First-principles data

We ran r2SCAN on Au8In [I4/mmm] and found that its partial DOS of Au 5d states at EF per eV and Au atom is 0.090, its partial DOS of In 5s states at EF per eV and In atom is 0.12 and its partial DOS of In 5p states at EF per eV and In atom is 0.45.

We ran r2SCAN+rVV10 on GaZrBr5 [C2/c] and found that its average volume per atom is 37 Å3/atom.

We ran r2SCAN on CrCo2Os [Cmcm] and found that its mean imaginary part of the interband dielectric function from 800 to 2500 nm is 53.

When RbY(SeO4)2 [P-3] is calculated with r2SCAN, the density of states effective mass for electrons is 0.63 m_e, the 300 K effective density of conduction-band states NC is 1.2e+19 cm⁻³, the energy distance from the lowest conduction band to the next is 1.13 eV, the mh is 11 m_e, the mdh* is 19 m_e and the effective DOS Nv (T = 300 K) is 2e+21 cm⁻³.

We ran r2SCAN+rVV10 shifted to the HSE06 gap on SrGeF4 [P4/nmm] and found that its no(589 nm) is 1.75 and its nc(589 nm) is 1.66.

We ran r2SCAN on CaAgAu2Ga [I-4m2] and found that its average QTAIM charge of Ca is 1.48 e, its average QTAIM charge of Ag is -0.06 e, its average QTAIM charge of Au is -0.91 e and its average QTAIM charge of Ga is 0.42 e.

When Zr2Rh12Si7 [P-3] is calculated with r2SCAN, the ωp is 0.97 eV, the Fermi-surface rms average of vF is 1.86 ×10⁵ m/s, the ρ0 × λ is 108 ×10⁻¹⁶ Ω m², the minimum plasma energy ħω_p is 0.80 eV, the maximum plasma frequency is 1.24 eV and the resistivity–mean free path product along the best axis is 74.3 ×10⁻¹⁶ Ω m².

We ran r2SCAN on CrAu8Ga2 [C2/m] and found that its zz component of the Cr electric-field-gradient tensor in its principal axis system is 0.45 ×10²¹ V/m², its EFG asymmetry (Cr) is 0.43, its absolute value of the nuclear quadrupole coupling constant of chromium is 1.62 MHz, its max. NQR freq. (Cr) is 0.833 MHz, its zz component of the Ga electric-field-gradient tensor in its principal axis system is -4.36 ×10²¹ V/m² and its EFG asymmetry (Ga) is 0.84.

When ScRh5Zn4 [P4/mmm] is calculated with r2SCAN, the minimum rhodium–zinc bond distance d_min is 2.59 angstrom and the minimum scandium–rhodium bond distance d_min is 2.70 angstrom.

When Ba2SrPd [Immm] is calculated with r2SCAN+rVV10, the Re(ε) at 633 nm is -3.8 and the imaginary part of the dielectric constant at a wavelength of 633 nm is 8.6.

When PdGeS3 [Cmc21] is calculated with r2SCAN+rVV10, the average QTAIM atomic volume of Pd is 17.4 Å³, the average QTAIM atomic volume of Ge is 13.3 Å³ and the average QTAIM atomic volume of S is 25.5 Å³.

We ran r2SCAN on ScTiGe4 [Amm2] and found that its DOS at EF is 0.30 per eV per atom.